DFT results

According to r2SCAN, vanthoffite (Na6Mg(SO4)4) has a distance to the next valence band of 0.00 eV.

According to r2SCAN, Al1 Cu1 Zn2 (Pmmn) has a volume of 13.6 Å³/atom.

In the lab, VO(SO4) (α, P4/n) shows a density of 3.36 g/cm³ (powder, X-ray density). According to r2SCAN+U, beta-VO(SO4) has a shear modulus of 44.7 GPa, a Young's modulus of 109 GPa, a Poisson ratio of 0.21, a density of 3.29 g/cm³, a hydrostatic bulk modulus of 52.7 GPa and a universal anisotropy index of 2.1.

At the r2SCAN+U level, CsTiF4 (P4/nmm) shows a Neel temperature of 27 K, a mean field temperature of 67 K, a Curie Weiss temperature of -67 K, a magnon bandwidth of 34 meV and a fastest magnon speed of 15 km/s.

At the r2SCAN level, Ag2 As1 Cl5 (P1) shows a r2SCAN gap without the coupling of 2.12 eV.

According to r2SCAN+rVV10, B12 Ca1 Cl12 (C2/c) has an electrons per atom (filled shells, B 2p) of 2.3, an electrons per atom (filled shells, Cl 3p) of 5.3 and a band centre from the valence band top (filled shells, Cl 3p) of -2.69 eV.

According to r2SCAN, Au2 Sn2 Sr1 (I4/mmm) has a mean Bader basin volume (Sr) of 20.9 Å³, a mean Bader basin volume (Au) of 27.7 Å³ and a mean Bader basin volume (Sn) of 25.8 Å³.

At the r2SCAN level, Cu2 In9 Y3 (Immm) shows a resistivity times mean free path along worst axis of 34.2 ×10⁻¹⁶ Ω m².

According to r2SCAN, Ru1 Sc1 V1 (Cmcm) has a mean spins with what they induce (V) of 1.09 μB.

According to r2SCAN+U, Ag1 Cu1 O2 (C2) has a net magnetic moment of 0.00 μB/atom.

According to r2SCAN, Mn2 Sn5 Yb4 (C2/m) has a resistivity times mean free path along worst axis of 81.7 ×10⁻¹⁶ Ω m².

At the r2SCAN+U level, Ag1 Mn1 O7 V2 (C2) shows an elastic constant (C46) of 2.8 GPa.

At the HSE06 level, SrZnPdF6 (P312) shows a theoretical band gap of 4.16 eV.

At the r2SCAN shifted to the HSE06 gap level, Ba1 O8 S2 Sn1 (P-3) shows a refractive index at long wavelengths of 1.74, an electronic permittivity of 3.01, a refractive index at 589 nm of 1.76, a birefringence at long wavelengths of 0.034, a birefringence at 589 nm of 0.032 and a Abbe number of 35.

According to r2SCAN+rVV10 shifted to the HSE06 gap, C9H24Al2N2 (P2/c) has a refractive index at 589 nm (at 7° from a) of 1.61, a refractive index at 589 nm (nearly perpendicular to the ab plane) of 1.62 and a refractive index at 589 nm (along b) of 1.62.

According to r2SCAN, Ni2 Sn1 Ti2 (P4/mbm) has a states at the Fermi level of 0.55 per eV per atom.